formula & symmetry & case & functional & remark & enthalpy of formation [eV/atom] \\
\hline
NbPt$_{3}$ & Pm$\bar{3}$m, cubic & - & TM & - & -0.51 \\
GaAlSb$_{2}$ & Pmm2, orthorhombic & - & PBEsol & - & -0.11 \\
InGa$_{7}$Se$_{7}$S & P3m1, trigonal & - & PBEsol+D3(BJ) & doubtful: it includes the strain energy of another functional's geometry & -0.54 \\
IrBiO4 & C2/c & - & optB88-vdW & doubtful: it includes the strain energy of another functional's geometry & -1.16 \\
ZrNi2Si & P63/mmc & - & RPA@r2SCAN & - & -0.69 \\
Al6P4SbAs & C222 & - & r²SCAN & - & -0.61 \\
Zr$_{3}$Ir$_{2}$Cu & P4/mmm, tetragonal & - & SevenNet-0 (machine-learned potential) & - & -0.57 \\
Ni$_{2}$Ga$_{2}$Se$_{5}$ & P$\bar{3}$m1, trigonal & - & HSE06 & doubtful: it includes the strain energy of another functional's geometry & -0.42 \\
Zr$_{4}$FeIr$_{3}$ & I4/mmm, tetragonal & - & r²SCAN & - & -0.72 \\
Mg$_{2}$AuAlTe$_{4}$ & I$\bar{4}$2m, tetragonal & - & optPBE-vdW & - & -0.61 \\
CrAg$_{3}$Se$_{4}$ & P$\bar{4}$3m, cubic & - & MACE-MPA-0 (machine-learned potential) & - & -0.18 \\
LaZnPTe & R$\bar{3}$m, rhombohedral & - & r2SCAN+D3(BJ) & - & -1.04 \\
WMo$_{3}$S$_{2}$Se$_{6}$ & P3m1, trigonal & - & r²SCAN & doubtful: it includes the strain energy of another functional's geometry & -0.76 \\
CaPb2Te3 & C2/m & - & HSE06 & - & -0.91 \\
GaScAl$_{2}$N$_{4}$ & I$\bar{4}$m2, tetragonal & - & optB88-vdW & - & -1.44 \\
Sn$_{4}$Zr$_{4}$CN & C2/m, monoclinic & - & r²SCAN & - & 0.28 \\
MgRh$_{5}$P & P4/mmm, tetragonal & - & SevenNet-l3i5 (machine-learned potential) & - & -0.42 \\
CsMgIrCl$_{6}$ & P312, trigonal & - & PBEsol & - & -1.36 \\
CaNiPt3S5O3 & Cm & - & r²SCAN & not the ground state & -0.80 \\
cubic CaNbO$_{3}$ & - & - & HSE06 & - & -2.77 \\
C$_{52}$H$_{46}$Se$_{4}$ & P$\bar{1}$, triclinic & - & rVV10 & - & -0.03 \\
TeAsBr & C2/m & - & RPA@r2SCAN & - & -0.27 \\
YTaN2 & P3m1 & P3m1 order with 12% unlike pairs & PBEsol & - & -1.41 \\
PbCd$_{5}$S$_{6}$ & P3m1, trigonal & - & PET-OMat-S (machine-learned potential) & - & -0.59 \\